Calculated properties

| Crystal | Space group | Case | Theory | Remark | Average DOS within approximately ±0.4 eV of the Fermi level [states/eV per atom] |
|---|---|---|---|---|---|
| Ta3MoSe8 | P1 | neutral Ta vacancy (site 1 of 3), 24-atom cell | PBE+D3(BJ) | - | 0.494 |
| VW2NbS8 | Pmm2 | substitutional As on the S site (As_S) (next to 2 Nb and 1 W), 12.5% As | DFT-PBE | doubtful: the average over energy may be far from the value at the Fermi level itself, and can even change the other way | 0.485 |
| Si2CGe | P3m1 | neutral Li interstitial, 32-atom cell | PBEsol+D3 | - | 0.193 |
| TiTaSi4 | F222 | substitutional Zr on the Ta site (Zr_Ta), 25% Zr | TPSS | - | 0.261 |
| Ni3AgAl4 | Cmmm | - | DFT (r2SCAN) | - | 0.313 |
| ordered Ta0.5Nb0.5WSe4 | Pmm2 | neutral Se vacancy (V_Se) (site 4 of 4), 24-atom cell | GFN1-xTB (tight binding) | - | 0.542 |
| MoGeSi | P21/m | - | DFT-PBE | - | 0.131 |
| ordered Hf0.25Zr0.25Ti0.5N | C2/m | neutral N vacancy (V_N) (next to 2 Hf, 3 Ti and 1 Zr), 32-atom cell | DFT (r2SCAN) | - | 0.394 |